First-principles data

compound; symmetry; method; formation energy from the elements [eV atom⁻¹]
W3VSi8; P2/m; GGA-PBEsol; -0.47